Calculated properties

1. intermediate in the gas-phase exchange of ligands between TaCl5 and Al(C2H5)3 to give Ta(C2H5)Cl4 and Al(C2H5)2Cl, spin singlet, original and newly formed bonds coexisting: ωB97X-D3(BJ) Al-Cl internuclear distance for the bond formed in going from reactants to products 2.27 Å, Al–Cl Mayer BO (bond made in the reaction) 0.60
2. reactant complex (RC) for the ligand-exchange reaction RhCl3 + AlI3 → RhCl2I + AlClI2 in the gas phase, singlet state: ωB97X-D3(BJ) Al-Cl internuclear distance for the bond formed in going from reactants to products 2.45 Å, Al–Cl Mayer BO (bond made in the reaction) 0.44
3. product complex (PC) for the ligand exchange BCl3(g) + AlH(CH3)2(g) → BHCl2(g) + Al(CH3)2Cl(g), singlet state: ωB97X-D3(BJ) Al-Cl internuclear distance for the bond formed in going from reactants to products 2.31 Å, Al–Cl Mayer BO (bond made in the reaction) 0.59
4. product complex (PC) for the ligand exchange RhCl3(g) + AlI3(g) → RhCl2I(g) + AlClI2(g), singlet state: ωB97X-D3(BJ) Al-Cl internuclear distance for the bond formed in going from reactants to products 2.15 Å, Al–Cl Mayer BO (bond made in the reaction) 0.91